According to r2SCAN+rVV10, a C atom (bonded to H and 2 C; one of 3 alike) of intact adsorbed MgCp2 on Ru(0001)-p(2×2)-O (θ = 1/4, hcp sites) (adsorbed at an areal density of 0.99/nm²) (remark: partly dissociated, with a bond stretched by over 18%) has a bond length C-H of 1.08 Å, a shortest bond length C-C of 1.37 Å, a longest bond length C-C of 1.44 Å and a height above the adsorbate-free surface's top heavy atom of 2.7 Å.

At the r2SCAN+rVV10 level, a C atom (bonded to 2 H, N and C; one of 3 alike) of intact adsorbed Hf(NEtMe)4 on clean (-111) face of HfO2 in the monoclinic phase (adsorbed at an areal density of 0.76/nm²) shows a bond length C-H of 1.10 Å, a bond length C-N of 1.46 Å, a bond length C-C of 1.53 Å and a height above the adsorbate-free surface's top heavy atom of 4.0 Å.

At the r2SCAN+rVV10 level, a C atom (in C4H9S; bonded to 2 H and 2 C; the lower in binding energy of 2 such) of reacted BuSH (split into C4H9S (on Mo) and H (on Mo)) on clean (110) surface of molybdenum (adsorbed at an areal density of 0.89/nm²) (remark: other products may be lower) shows a bond length C-H of 1.10 Å, a bond length C-C of 1.52 Å and a height above the adsorbate-free surface's top heavy atom of 3.9 Å.

At the r2SCAN+rVV10 level, a C atom (bonded to 2 H, and to N of the surface) of intact adsorbed CH2 on β-Si3N4(0001) (6.0 NH2/nm², 6.0 NH/nm²) (adsorbed at an areal density of 0.67/nm²) (remark: at best metastable, as a reacted form is lower) shows a bond length C-H of 1.10 Å, a bond length C-N (to the surface) of 1.54 Å and a height above the adsorbate-free surface's top heavy atom of 1.2 Å.

At the r2SCAN+rVV10 level, a C atom (bonded to 3 H and C) of intact adsorbed acetic acid on hydroxylated m-ZrO2(-111) at a bridging OH coverage of 4.5 nm⁻² (adsorbed at an areal density of 0.75/nm²) (remark: at best metastable, as a reacted form is lower; a bond of the surface opens) shows a bond length C-H of 1.09 Å, a bond length C-C of 1.50 Å and a height above the adsorbate-free surface's top heavy atom of 2.5 Å.

At the r2SCAN+rVV10 level, a C atom (in C5H5N; bonded to H and 2 C; one of 3 alike) of reacted pyridine (inserted into a surface Si-Si bond) on F–Si(100)(2×1) with one Si–F bond per dimer atom (adsorbed at an areal density of 0.85/nm²) (remark: other products may be lower) shows a bond length C-H of 1.08 Å, a shortest bond length C-C of 1.34 Å, a longest bond length C-C of 1.44 Å and a height above the adsorbate-free surface's top heavy atom of 2.1 Å.

At the r2SCAN+rVV10 level, a C atom (in C3H8HfN; bonded to 3 H and C) of the adsorbed product of the step O-H* + (O)2Hf(NEtMe)2* → (O)3Hf(NEtMe)* + HNEtMe (earlier: Hf(NEtMe)4 binds at O-H and loses NEtMe as HNEtMe, then the grafted group loses NEtMe as HNEtMe to another O-H) on amorphous SiO2 with 4.1 OH per nm² (coverage 0.69 per nm²) (remark: one small patch, and a learned potential made the glass; the surface is metastable, as it has a lower form; the product may have lower forms) shows a bond length C-H of 1.09 Å, a bond length C-C of 1.52 Å and a height above the adsorbate-free surface's top heavy atom of 3.5 Å.

At the r²SCAN level, a carbon–hydrogen defect pair (C_O–H_i) in β-Ga2O3 (C2/m, #12) (O site with CN = 3, q = -1, Cs defect geometry) shows a bond length C-H (at the defect) of 1.082 Å and a net spin moment of 0 μB.

According to r2SCAN+rVV10, a C atom (bonded to 2 H and 2 C; C-C 1.49 to 1.52 Å) of gaseous 1-ethylcyclopentadiene (EtCpH) (molecule in isolation) has a bond length C-H of 1.10 Å.

At the r2SCAN+rVV10 level, a C atom (in C7H9Ru; bonded to 2 H and 2 C) of the adsorbed product of the step O-H* + Ru(EtCp)2 → O-Ru(EtCp)* + EtCpH on hydroxyl-terminated α-Al2O3(0001) at a bridging OH coverage of 15.3 nm⁻² (adsorbed at an areal density of 0.73/nm²) (remark: the product may have lower forms) shows a bond length C-H of 1.10 Å, a shortest bond length C-C of 1.50 Å, a longest bond length C-C of 1.52 Å and a height above the adsorbate-free surface's top heavy atom of 3.4 Å.

According to r2SCAN+rVV10, a C atom (in CH3Cl2Si; bonded to 3 H and Si) of reacted SiMeCl3 (split into CH3Cl2Si (on Co and Si) and Cl (on Co and Si)) on adsorbate-free (111) surface of CoSi2 with Si/Co/Si as its top three atomic layers (adsorbed at an areal density of 0.91/nm²) (remark: other products may be lower) has a bond length C-H of 1.09 Å, a bond length C-Si of 1.86 Å and a height above the adsorbate-free surface's top heavy atom of 3.1 Å.

At the r2SCAN+rVV10 level, a C atom (in C3H9Si; bonded to 3 H and Si; one of 3 alike) of the adsorbed product of the step SiMe3(NMe2) → SiMe3* + NMe2* on pristine MgO (100) facet (adsorbed at an areal density of 0.71/nm²) (remark: the product may have lower forms) shows a bond length C-H of 1.09 Å, a bond length C-Si of 1.87 Å and a height above the adsorbate-free surface's top heavy atom of 2.9 Å.

At the r2SCAN+rVV10 level, a C atom (bonded to H and 2 C, and to Ir of the surface; C-C 1.50 to 1.52 Å, C-surface Ir 2.10 Å; one of 2 alike) of intact adsorbed RuCp2 on clean (111) surface of iridium (adsorbed at an areal density of 0.98/nm²) (remark: partly dissociated, with a bond stretched by over 18%; at best metastable, as a reacted form is lower) shows a bond length C-H of 1.10 Å and a height above the adsorbate-free surface's top heavy atom of 2.1 Å.

According to r2SCAN+rVV10, a C atom (bonded to 2 H and 2 C; C-C 1.50 to 1.52 Å) of gaseous butanal (molecule in isolation) has a bond length C-H of 1.10 Å.

According to r2SCAN+rVV10, a C atom (in C8H10O2Ru; bonded to 2 H, C and Ru; one of 2 alike) of the adsorbed product of the step Ru(dmbd)(CO)3 → Ru(dmbd)(CO)2* + CO* (dmbd = 2,3-dimethylbutadiene) on clean (111) surface of rhodium (adsorbed at an areal density of 1.01/nm²) (remark: the product may have lower forms) has a bond length C-H of 1.08 Å, a bond length C-C of 1.42 Å, a bond length C-Ru of 2.21 Å and a height above the adsorbate-free surface's top heavy atom of 4.3 Å.

According to r2SCAN+rVV10, a C atom (bonded to H and 3 F) of gaseous trifluoromethane (CHF3) (molecule in isolation) has a bond length C-H of 1.09 Å and a bond length C-F of 1.34 Å.